DFT results

Zr atom dissolved interstitially in amorphous Zr41Si11N48, relaxed from the largest voids, site-averaged; r²SCAN (remark: a learned potential made the glass); QTAIM charge of Zr at the equilibrium position 1.90 e; Bader volume of Zr at rest 13.6 Å^3; magnetic moment of Zr at its equilibrium site 0 μ_B; d_NN of Zr at its relaxed site 2.12 angstrom
RhAl in Pm-3m, Zr on Rh's site; r²SCAN; Zr Bader charge 1.04 e; local magnetic moment on Zr 0 μ_B; trace of the relaxation volume tensor 12.3 Å^3; shortest Zr-Al interatomic distance 2.73 angstrom; shortest Zr-Rh interatomic distance 2.96 angstrom
V2N in No. 162, Zr atom occupying a vanadium lattice site; r²SCAN; Zr Bader charge 1.37 e; local magnetic moment on Zr 0 μ_B; trace of the relaxation volume tensor 8.2 Å^3; shortest Zr-N interatomic distance 2.11 angstrom
monoclinic ZrO2, Ga–Al defect pair (Ga_{Zr}–Al_{Zr}), net charge 0 e; r²SCAN; q_Bader(Zr) for one atom 4.4 Å from the defect center 2.67 e; q_Bader(O) for one atom 4.9 Å from the defect center -1.34 e
surface-hydroxylated (0001) α-Al2O3 (areal density of bridging OH = 15.3 nm⁻²), Zr atom (in C9H24N3Zr; bonded to 3 N, and to 3 O of the surface) of the adsorbed product of the step O-H* + Zr(NEtMe)4 → O-Zr(NEtMe)3* + HNEtMe, surface coverage 0.73 nm⁻²; r2SCAN on r2SCAN+rVV10 geometries (remark: the product may have lower forms); ground-state q_Bader(Zr) 2.50 e; Bader charge on Zr in the core-hole state, including the charge of the hole 2.44 e; number of electrons gained by the adsorbate on core-hole formation from Bader analysis, which overestimates the charge transfer 0.27